DFT results

Compound  Case  Functional  Mean length of the In atom's bonds to the host (in the sixth atomic layer) [Å]  Mean length of the In atom's bonds to the host (in the ninth atomic layer) [Å]  Mean length of the In atom's bonds to the host (in the top atomic layer, without that site's H) [Å]
H-covered Si(001)-2×1, strained by −1.5% in its plane  neutral In atom on Si's site, 2.29 nm² cell  r2SCAN+rVV10  2.52  2.52  2.54